r²SCAN+U predicts that WNbKO6 (P2) has a formation energy per atom of -2.60 eV/atom. DFT-HSE06 gives ordered Cd0.5Zn0.5GeAs2 (I-4) a formation energy per atom of -0.17 eV/atom. DFT-HSE06 gives SnZnCdHgCs2Sb4 (C222) a formation energy per atom of -0.27 eV/atom. r²SCAN0 predicts that Re2Cs4O9 (P4/n) has a formation energy per atom of -1.87 eV/atom. DFT-r2SCAN predicts that FeWB (Pnma) has a formation energy per atom of -0.30 eV/atom. r²SCAN+rVV10 predicts that Zn2Ge3Te5 (R3m) has a formation energy per atom of -0.21 eV/atom. r²SCAN+rVV10 gives AlMnSi (F222) a formation energy per atom of -0.25 eV/atom. DFT-r2SCAN gives Ir3Pt2Tl2KTe10 (C2/m) a formation energy per atom of -0.41 eV/atom. optB86b-vdW predicts that Ti2CH2 (P-3m1) has a formation energy per atom of -0.77 eV/atom. DFT-r2SCAN gives V3TaB6 (Amm2) a formation energy per atom of -0.80 eV/atom. r²SCAN+rVV10 predicts that Rb2AlOHF5 (P2) has a formation energy per atom of -2.95 eV/atom. DFT-r2SCAN predicts that YLaSb2Se6 (P21/c) has a formation energy per atom of -1.23 eV/atom.